W at the Σ3(111)[1-10] symmetric tilt CTB of fcc Rh (solute coverage 1.33 atoms/nm²) was studied in RPBE (remark: the same calculation in r2SCAN missed its lab check), where its segregation energy at the most stable site, relative to the most stable site in bulk Rh (negative = bound) equals -0.05 eV.